When Y3AgO6 (space group P-1) is calculated with r²SCAN, the K_0 is 149 GPa.
When Cu2Au5 (space group C2/c) is calculated with r²SCAN, the K_0 is 150 GPa.
We ran r²SCAN on Cs2B3C13 (space group Pmm2) and found that its K_0 is 94 GPa.
We ran r²SCAN on Ni8H7 (space group Fm-3m) and found that its K_0 is 219 GPa.
We ran r²SCAN on YHf2WRe5 (space group C222_1) and found that its K_0 is 246 GPa.
When ZnSnP2 (space group P31m) is calculated with r2SCAN+rVV10, the K_0 is 75 GPa. As measured, ZnSnP2 (chalcopyrite, I-42d) has a bulk modulus of 69.4 GPa (298 K).
When SrCe6O12 (space group R-3) is calculated with r²SCAN, the K_0 is 139 GPa.
We ran r²SCAN on Be2WMoN4 (space group Pmn2_1) and found that its K_0 is 298 GPa.
We ran r²SCAN on Sr12BiV7O32 (space group P1) and found that its K_0 is 87 GPa.
We ran r²SCAN on HfTi2O6 (space group Fddd) and found that its K_0 is 197 GPa.
When Mo2GaN (space group P-6m2) is calculated with r²SCAN, the K_0 is 249 GPa.
When ZnAlON (space group P42/m) is calculated with r²SCAN, the K_0 is 157 GPa.
When CsRh3O6 (space group C2/m) is calculated with r²SCAN, the K_0 is 109 GPa.
We ran r2SCAN+rVV10 on BiThO (space group P4/nmm) and found that its K_0 is 99 GPa.
We ran r²SCAN on beta-osmium tetraphosphide and found that its K_0 is 173 GPa.
We ran r2SCAN+rVV10 on In4SbSe3 (space group I4/mmm) and found that its K_0 is 61 GPa.
When Ba2Nb4O7 (space group I4/mmm) is calculated with r²SCAN, the K_0 is 86 GPa.
When scandium oxyfluoride (space group P4/mmm) is calculated with r2SCAN+rVV10, the K_0 is 167 GPa.
We ran r2SCAN+rVV10 on InAlSb2 (space group Pna21) and found that its K_0 is 51 GPa.
When NaCrF6 (space group R-3) is calculated with r2SCAN+U, the K_0 is 10 GPa.
When SrLa4NiS4 (space group Cmcm) is calculated with GGA-PBEsol, the K_0 is 70 GPa.
When potassium metatitanate (space group Cmcm) is calculated with r²SCAN, the K_0 is 62 GPa.
We ran r²SCAN on ZnBe2N2 (space group P-3m1) and found that its K_0 is 213 GPa.
When CaLaBiHfO6 (space group R3) is calculated with r²SCAN, the K_0 is 116 GPa.
When Rb2GdScO4 (space group Pnnm) is calculated with r2SCAN+rVV10, the K_0 is 95 GPa.
When Sc2VRe3 (space group R-3m) is calculated with r²SCAN, the K_0 is 209 GPa.
When PtTlSb (space group F-43m) is calculated with r2SCAN+rVV10, the K_0 is 99 GPa.
We ran r2SCAN+rVV10 on ZrSi3S8 (space group P2_1) and found that its K_0 is 20 GPa.
When Hf3PdAl2 (space group Fd-3m) is calculated with r²SCAN, the K_0 is 135 GPa.
When Pt15RuAsS15 (space group P1) is calculated with r²SCAN, the K_0 is 152 GPa.
When Li4NiSn4O12 (space group I2_12_12_1) is calculated with r²SCAN, the K_0 is 97 GPa.
We ran r²SCAN on CsPd6Te2 (space group P4/mmm) and found that its K_0 is 47 GPa.